With r²SCAN+U, we obtain for the iron titanium oxide Fe9Ti3O16 [P-1, #2] an electron effective mass m* parallel to the reciprocal axis a* of 26 m0 and an electron effective mass at 17° from the b axis of 40 m0.